With PBE+U, we obtain for Ag6GdGe4 (#38) a largest spin moment on one atom of 6.940 μB.
With DFT-PBE, we obtain for In12Tl2Mn7Zr9 (#225) a largest spin moment on one atom of 2.120 μB.